## gas-phase DEA channel Fe(CO)3(PF3) + e⁻ → Fe(CO)2(PF3)⁻ + CO
r2SCAN-D4//ωB97X-D3(BJ) results
remark: not checked against measurements; the double hybrid and the other functionals disagree; a ground state's spin is unsure
thermochemical threshold energy at 0 K: -0.24 eV

## silanol-terminated SiO2(101) in the α-cristobalite structure, αOH = 4.9 OH/nm² (single silanols only), reaction O-Co(C5H5)* + H2O2 → O-Co(OOH)* + CpH (co-reactant's ligand exchange; following O-H* + CoCp2 → O-Co(C5H5)* + CpH; the grafted Co is bonded to one O and one OH of the surface), cell cross-section 1.63 nm² parallel to the surface
r2SCAN+rVV10 results
remark: the reference surface isn't in its lowest form; the reference surface relaxed to a lower form; the surface rearranged as it relaxed
length of the new Co-O bond in the product: 1.81 Å

## rutile SnO2(110), hydroxylated with 4.7 terminal OH/nm² and 4.7 bridging OH/nm², reaction O-H* + ZnEt2 → O-ZnEt* + C2H6 (first ligand exchange), cell cross-section 1.29 nm² parallel to the surface
HSE06-D3(BJ)//r2SCAN+rVV10 results
remark: r2SCAN+rVV10 missed its lab check on barriers; sensitive to the slab's thickness; the path was followed in a higher electronic state
transition-state energy (relative to the separated reactants): -0.35 eV
reverse barrier (from the adsorbed products): 1.49 eV

## 4H-SiC (P63mc), Ag on Si's site, 4H polytype, charge -2, spin 1/2, on the hexagonal site of Si, about C1 symmetry, nucleus: Ag with 4 C at 2.14 to 2.16 Å, part of the defect, 2.15 Å from the atom with the most spin
PBEsol on HSE06 geometries results
net spin on the atom (in its Voronoi cell): 0.187 electrons

## Cu(111)/bcc Ta(110) CSL heterointerface containing Ca, area per solute 0.78 nm², surface cell ratio 14:10, relative rotation 10.2°, residual Ta strain 3.1% / -2.7%
RPBE results
remark: the same calculation in r2SCAN missed its lab check; an idealized interface, with no sites tried inside the Ta; the conductor would break within itself first
Rice-Wang change in the work of separation per solute atom (negative if embrittling) (solute on the Cu fracture surface): -1.30 eV

## cubic ZrN (Fm-3m), single additional Sb atom, occupying a N site after displacing its N atom
DFT-r2SCAN results
Bader charge of Sb: -1.40 e
magnetic moment of Sb: 0 μB
relaxation volume: 37.5 Å³
shortest Sb-Zr distance: 2.57 Å
shortest Sb-N distance: 3.24 Å

## gaseous As(iPr)Cl2, name: dichloro(isopropyl)arsine
G0W0@ωB97X-D3(BJ)//ωB97X-D3(BJ) results
remark: not checked against measurements
binding energy of occupied level 13 (counted from the highest, with levels of like energy grouped): 20.5 eV
binding energy of occupied level 14 (counted from the highest, with levels of like energy grouped): 22.8 eV
binding energy of occupied level 15 (counted from the highest, with levels of like energy grouped): 24.8 eV
binding energy of occupied level 16 (counted from the highest, with levels of like energy grouped): 25.1 eV
binding energy of occupied level 17 (counted from the highest, with levels of like energy grouped): 26.2 eV

## baddeleyite (ZrO2), substitutional N impurity at the O site neighboring a substitutional Sc impurity at the Zr site, charge +1, spin 1/2, on the O site with 3 Zr at a mean 2.09 Å, about C1 symmetry, nucleus: Zr with 7 O at 2.08 to 2.28 Å, 3.14 Å from the atom with the most spin
PBEsol on HSE06 geometries results
quadrupole coupling eQVzz/h of ⁹¹Zr: -44.7 MHz
net spin on the atom (in its Voronoi cell): 0.010 electrons

## trigonal Ni2Al3 (P-3m1), unsupported (11-20) film with a thickness of 1 nm, made, number of atomic layers: 5, T: 300 K, transport axis: [0001]
RPBE on rescaled r2SCAN geometries results
remark: not checked against measurements
ballistic conductance per width (Fermi level shifted by -0.2 eV): 8.46 G₀/nm
ballistic conductance per width (Fermi level shifted by -0.1 eV): 7.85 G₀/nm
ballistic conductance per width (Fermi level shifted by +0.1 eV): 6.17 G₀/nm
ballistic conductance per width (Fermi level shifted by +0.2 eV): 6.48 G₀/nm

## baddeleyite-type HfO2, substitutional Ba impurity at the Hf site neighboring Li at an interstitial site, charge 0, spin 1/2, about C1 symmetry, nucleus: O with 1 O at 2.06 Å and 3 Hf at 2.13 to 2.30 Å, with the most spin
DFT-HSE06 results
remark: this charge is never the stable one
net p spin on the atom (in its PAW sphere): 0.515 electrons

## a-GaZnO (Ga:Zn = 1:1), O atom (bonded to 2 Ga and 1 Zn; 3.98 Å from the defect) at an O vacancy holding one H (charge +1; as H on metal; the missing O was bonded to 2 Ga and 1 Zn; nearest metals Ga at 1.8 Å, Zn at 2.0 Å, Ga at 3.1 Å, Ga at 3.5 Å and Zn at 3.6 Å)
DFT-r2SCAN results
remark: not checked against measurements; a learned potential made the glass; without the cell's charged background, about 0.2 eV higher per unit of positive charge; with the core hole its sign may differ
initial-state O 1s binding-energy shift (relative to its element's mean in the defect-free film): 0.01 eV
initial-state O 1s binding-energy shift (relative to the same atom without the defect): 0.02 eV

## Mo(110) (clean), band of the symmetric W-F stretch of F bonded to Mo and W (mixed with the Mo-F stretch of F bonded to Mo and W; one mode per cell) at the reacting site after the step WF4* → WF3* + F* (earlier: WF6 dissociates at its bond to F, then the fragment gives F to the face), cell covering 1.1 square nanometres
DFT-PBEsol results
remark: the product may have lower forms
mean length of the stretching bonds: 1.990 Å

## Mg_Ga at the 180° domain wall parallel to (11-20) in hexagonal wurtzite GaN, armchair-type IDB, defect with net charge -1e, defect coverage of one per 114 Å², planar wall displacement
HSE06 on r2SCAN+rVV10 geometries results
remark: not checked against measurements
barrier for the same area of wall without the defect: 2.262 eV

## gas-phase dissociative ionization e⁻ + MgCp(SiH3) → MgCp⁺ + SiH3 + 2 e⁻
PBE0-D3(BJ)//ωB97X-D3(BJ) results
remark: not checked against measurements
thermochemical threshold energy at 0 K: 9.17 eV

## bromellite (BeO), substitutional F impurity at the O site neighboring a vacancy on the Be sublattice, lowest-energy configuration for each charge state
HSEsol results
remark: the spin is unsure; not checked against measurements
lowest principal value of the elastic dipole (positive if it expands the crystal) (charge +1, Fermi level at the valence band top): -0.6 eV
middle principal value of the elastic dipole (positive if it expands the crystal) (charge +1, Fermi level at the valence band top): 3.3 eV
highest principal value of the elastic dipole (positive if it expands the crystal) (charge +1, Fermi level at the valence band top): 7.2 eV

## an extra Ru atom in amorphous Zn2SiO4, Fermi level at mid-gap
HSE06 on r2SCAN geometries results
remark: not checked against measurements; a learned potential made the glass
most stable charge state: 2 e

## argutite (GeO2), substitutional Fe impurity at the Ge site, charge +1, spin 3/2, about D2h symmetry, nucleus: Ge with 6 O at 1.87 to 1.97 Å, 3.47 Å from the atom with the most spin, mean of 4 alike
DD-PBE0 on HSE06 geometries results
remark: the sign means little, as η is near 1
quadrupole coupling eQVzz/h of ⁷³Ge: -22.6 MHz

## Si–Si bond breaking in Si(OH)3–SiH2CH3 by HF2⁻ in aqueous medium, a molecular model of carbon-doped silicon, 3 additional explicit H₂O, etchant at 1 mol L⁻¹, associative reaction path
PBE0-D3(BJ)/SMD//B3LYP-D4 results
remark: this method missed its lab check; the change with temperature is unreliable
log10 of the Eyring rate per bond in s⁻¹ (80 °C, 1 mol/L of etchant): -1.8

## hydroxylated α-Al2O3(0001), with 15.3 bridging OH per nm², band of the Mo-Cl stretch of Cl bonded to Mo (3 modes per cell) at the reacting site after the step O-H* + MoCl5 → O-MoCl4* + HCl, 1.4 nm² cell
DFT-PBEsol results
remark: not checked against measurements; the product may have lower forms; less sure, as it couples to atoms that were held
infrared intensity (per cell, field normal to the surface): 16 km/mol

## bilayer of GaSe-type GaInSe2 (Se-Ga-In-Se from the bottom) on GaSe-type GaInSe2 (Se-In-Ga-Se from the bottom) in AbbA BccB stacking, stacking listed bottom to top, anions in uppercase
rev-vdW-DF2 with spin-orbit coupling results
remark: not checked against measurements
mean electrostatic potential at the upper layer's atoms minus the lower's: -22.8 mV

## TS2 for the aqueous HF cleavage of the Hf-N bond in the HfF3-NH2 cluster modelling an oxidized Hf nitride surface, 3 further explicit waters, etchant at 1 mol/L, a path on which the metal first binds the new group; at this point: Hf-N breaks
B3LYP-D4/C-PCM results
Hf-N distance (bond to the leaving group): 3.060 Å
magnitude of the imaginary frequency: 150 cm-1

## amorphous Ga-Zn oxide (Ga:Zn = 2:1), Ga atom (bonded to 4 O; 3.10 Å from the defect) at interstitial H (charge -1; as H on metal; nearest metals Zn at 1.7 Å, Zn at 1.7 Å, Ga at 2.5 Å, Ga at 3.1 Å and Ga at 3.3 Å)
DFT-r2SCAN results
remark: such values missed their lab check; a learned potential made the glass; usually not the lowest form at this charge; includes a lasting rearrangement of the glass
quadrupole coupling C_Q of ⁷¹Ga: -17.2 MHz
field-gradient asymmetry η: 0.50

## Hf diffusing along the Σ11 (113)[1-10] STGB of fcc Cu
DFT-r2SCAN results
remark: this method missed its lab check
activation energy including any defect formation (along [1-10]): 1.44 eV
activation energy including any defect formation (along [33-2]): 1.67 eV
activation energy in the easiest direction minus the bulk's: -0.21 eV
activation energy in the easiest direction minus the bulk's, plus the segregation energy: -0.60 eV

## clean anatase TiO2(101), reaction Ti(dmae)* + Hdmae(g) → Ti(dmae)2* + H* (on O) (dmae = 2-dimethylaminoethoxide) at a top Ti atom (originally bonded to 5 O), simulation cell with a 1.55 nm² cross-section parallel to the surface
RPBE//r2SCAN+rVV10 results
remark: not checked against measurements; crowded by its periodic images
reaction energy of the ligand's uptake: 0.62 eV

## step MoBr4* + SiI3* → MoBr3* + SiBrI3* on the Si-terminated (10-11) facet of hexagonal MoSi2
harmonic transition-state theory on r2SCAN+rVV10//rev-vdW-DF2 results
remark: the same calculation in rev-vdW-DF2 missed its lab check on barriers; the surface itself rearranges; an adsorbate has partly split; close to its periodic image, so may depend on the cell's size; the path's real top is probably higher; only an estimate, as no saddle converged; further bonds break past the saddle
log10 of the forward rate constant in s⁻¹ (200 °C, per site at unit coverages): 0.6
log10 of the forward rate constant in s⁻¹ (300 °C, per site at unit coverages): 2.7
log10 of the forward rate constant in s⁻¹ (400 °C, per site at unit coverages): 4.2

## freestanding 1L h-BN, one impact of a neutral 50 eV Ar atom, incident at 75° from the normal, on a line that passes 1.75 Å from N at the top and 1.78 Å from B at the top, slab at 0 K, depths below the host's highest atom, negative above it
r2SCAN molecular dynamics results
remark: one trajectory, not a mean
distance from the projectile to its nearest atom (at 0.8 fs): 3.46 Å
distance from the projectile to its nearest atom (at 5 fs): 3.42 Å
distance from the projectile to its nearest atom (at 9.2 fs): 3.18 Å
distance from the projectile to its nearest atom (at 13.4 fs): 2.96 Å
distance from the projectile to its nearest atom (at 17.6 fs): 2.82 Å
distance from the projectile to its nearest atom (at 21.8 fs): 2.74 Å

## Cl-passivated Si(110), neutral N atom on Si's site, cell cross-section 1.25 nm² parallel to the surface
rev-vdW-DF2//r2SCAN+rVV10 results
remark: r2SCAN+rVV10 missed its lab check; includes a rearrangement of the surface; includes the strain of a crowded layer; other bonds change too; the dopant has lost some of that site's bonds
segregation energy from the sixth atomic layer to the top atomic layer (negative if favourable): -0.84 eV

## oxidative attack of aqueous HO2⁻ on the Si–Ge bond of the Si(GeH3)(OH)2–GeH3 cluster model of SiGe, microsolvated by 2 additional H2O, c(etchant) = 1 mol/L, oxidation in multiple steps
ωB97M-V/SMD//B3LYP-D4 results
remark: this method missed its lab check; rough, as its top isn't a saddle; ωB97M-V's barriers for Ge and SiGe are far above those from measured etch rates
gas-phase electronic part of the Gibbs energy barrier at 25 °C: 83.2 kJ/mol
continuum solvation part of the Gibbs energy barrier at 25 °C: -44.0 kJ/mol
zero-point part of the Gibbs energy barrier at 25 °C: -7.2 kJ/mol
thermal enthalpy part of the Gibbs energy barrier at 25 °C: 1.6 kJ/mol
entropic (-TΔS) part of the Gibbs energy barrier at 25 °C: -3.8 kJ/mol

## Hf0.25Zr0.75O2:Ba (Pca2₁, 3.12% cation-site substitution, 1.56% of O sites vacant for charge balance), unstressed, disorder represented by a single Zr24Hf7BaO63 quasirandom cell
DFT (LDA) results
remark: not checked against measurements
mean optical permittivity: 5.40

## wurtzite GaN, substitutional Mn impurity at the Ga site neighboring F at an interstitial site, charge 0, spin 3/2, about Cs symmetry, nucleus: Ga with 4 N at 1.93 to 1.94 Å, 3.26 Å from the atom with the most spin, mean of 2 alike
r2SCAN on HSE06 geometries results
quadrupole coupling eQVzz/h of ⁶⁹Ga: 4.24 MHz
net spin on the atom (in its Voronoi cell): 0.010 electrons

## cubic C (Fd-3m), substitutional Pd impurity, spin-3/2 center with charge -1 and near-Td symmetry
PBEsol on HSE06 geometries results
net spin on all the C atoms: 2.21 electrons
net spin on all the Pd atoms: 0.79 electrons

## Si(110) with a single hydrogen atom chemisorbed on each first-layer silicon atom, etch step (*Si)(*SiH)2SiH + H2O(g) + NH3(g) → (*Si)(*SiH)2Si(OH) + H2(g) + NH3(g) (H2O replacing H, with NH3 as the proton's relay), computational cell spanning 1.25 nm² in the surface plane
r2SCAN+rVV10 results
remark: this method missed its lab check on barriers
activation barrier (from the adsorbed state): 0.95 eV
transition-state energy (relative to the separated reactants): 0.34 eV
reverse barrier (from an intermediate): 1.22 eV